Formula	Symmetry	System	Method	Remark	Isotropic ²⁹Si hyperfine coupling a [MHz]	Axial ²⁹Si hyperfine coupling b (A∥ = a + 2b) [MHz]
diamond cubic Si	Fd-3m	Zn on Si's site next to interstitial Co, charge -1, spin 1, about C3v symmetry, nucleus: Si with 4 Si at 2.36 to 2.39 Å and 1 Co at 2.78 Å, 2.78 Å from the atom with the most spin, mean of 3 alike	PBEsol on HSE06 geometries	the isotropic part lacks core polarization	-10.7	-0.94
zincblende SiGe	-	Ir substitutional on Si (IrSi), an ordered alloy, charge 0, spin 1/2, about C3v symmetry, nucleus: Si with 4 Ge at 2.40 Å, 7.93 Å from the atom with the most spin, mean of 3 alike	DD-PBE0 on HSE06 geometries	rough, as it's sensitive to the k-mesh; the isotropic part lacks core polarization	-4.64	-1.13
4H-silicon carbide	#186	P substitutional on Si paired with a Mg substitutional on Si (PSi–MgSi), 4H polytype, charge 0, spin 1/2, on the quasi-cubic site of Si and the quasi-cubic site of Si, about C1 symmetry, nucleus: Si with 4 C at 1.87 to 1.89 Å, 1.87 Å from the atom with the most spin	r2SCAN on HSE06 geometries	the isotropic part lacks core polarization	25.3	0.42
β-Si3N4	P63/m	Hf on Si's site next to Si on N's site, charge -2, spin 1/2, on the N site with 3 Si at a mean 1.74 Å, about C1 symmetry, nucleus: Si with 4 N at 1.70 to 1.75 Å, 5.11 Å from the atom with the most spin	HSE06	the isotropic part lacks core polarization	-6.14	-1.02
monoclinic ZrO2	P21/c	Si on Zr's site next to a vacancy of O, charge +1, spin 1/2, on the O site with 3 Zr at a mean 2.09 Å, about C1 symmetry, nucleus: Si with 4 O at 1.66 to 1.70 Å, part of the defect, 3.36 Å from the atom with the most spin	DD-PBE0 on HSE06 geometries	this charge is never the stable one; the isotropic part lacks core polarization	-4.35	-0.29
alpha-aluminum oxide	-	interstitial O paired with a Si substitutional on Al (O$_\text{i}$–Si$_\text{Al}$), charge 0, spin 1/2, about C1 symmetry, nucleus: Si with 6 O at 1.70 to 1.95 Å, part of the defect, 3.72 Å from the atom with the most spin	HSE06	this charge is never the stable one; the isotropic part lacks core polarization	-13.6	-1.20
hafnium silicate (HfSiO$_4$)	#141	O monovacancy paired with a F substitutional on O (VO–FO), charge -2, spin 1/2, about Cs symmetry, nucleus: Si with 2 O at 1.75 Å and 1 Hf at 2.51 Å, 2.51 Å from the atom with the most spin	DD-PBE0 on HSE06 geometries	the isotropic part lacks core polarization	78.6	-17.4
alpha-quartz SiO2	P3221	Hf on Si's site next to Zr on Si's site, charge +1, spin 1/2, about C1 symmetry, nucleus: Si with 4 O at 1.59 to 1.63 Å, 3.53 Å from the atom with the most spin	PBEsol on HSE06 geometries	the isotropic part lacks core polarization	5.35	-0.48